Compound & System & Theory & Remark & Ti 2p3/2 binding energy (referenced to the Fermi level, calibrated to one measured line) [eV] \\
\hline
clean TiN(100) surface & surface Ti atom (bonded to 5 N, and to N of the adsorbate; 0.1 Å below the adsorbate-free surface's top heavy atom; one of 2 alike) beside the adsorbed product of the step Hf(NEtMe)4 → Hf(NEtMe)3* + NEtMe*, 0.86 nm⁻² coverage & PBEsol ΔSCF on r²SCAN+rVV10 geometries & its lab check passed, but had no case like this; its calibration, in a metal, may not carry over; the product may have lower forms & 454.65 \\
TiSi$_{2}$(001) (Strukturbericht C54, clean surface) & surface Ti atom (bonded to H and 8 Si; level with the adsorbate-free surface's top heavy atom) beside reacted Ta(NtBu)(NEt2)3 (split into C12H29N3Ta (on Si and Ti) and C4H10N (on Si and Ti)), 0.64 nm⁻² coverage & RPBE ΔSCF on r²SCAN+rVV10 geometries & its lab check passed, but had no case like this; the thin slab distorts; the surface is metastable, as it has a lower form; its calibration, in a metal, may not carry over; other products may be lower & 453.80 \\